Calculated properties

We ran binary-encounter-Bethe (BEB) theory on G0W0 levels//ωB97X-D3(BJ) on gaseous CH2=CMeCOOMe (name: methyl methacrylate) (remark: not checked against measurements) and found that its total electron-impact ionization cross section at 100 eV is 15.4 Å², its total electron-impact ionization cross section at 200 eV is 12.6 Å², its total electron-impact ionization cross section at 500 eV is 7.55 Å² and its total electron-impact ionization cross section at 1000 eV is 4.62 Å².